Calculated properties

a-SiO<sub>2</sub> with a free-OH surface coverage of 1.4 groups/nm², etch step (*O)3SiF + HF(g) + NH3(g) → (*O)2SiF2 + *OH + NH3(g) (HF breaking the Si-O back bond, with NH3 as the proton's relay), cleavage of the 1.65 Å bond of the Si initially coordinated by F at 1.58 Å and O at 1.63, 1.63 and 1.65 Å, cell area 1.45 nm² | HSE06-D3(BJ)//r²SCAN+rVV10 with a CCSD(T) cluster correction (remark: r2SCAN+rVV10 missed its lab check on barriers; a barrierless path may exist; a higher saddle may lie on the way; one patch of a glass that a learned potential made; one site of one small amorphous model; the saddle covers only a later part of the step; the saddle covers only part of the step; the surface is metastable, as it has a lower form) | reverse barrier (from the adsorbed products): 1.39 eV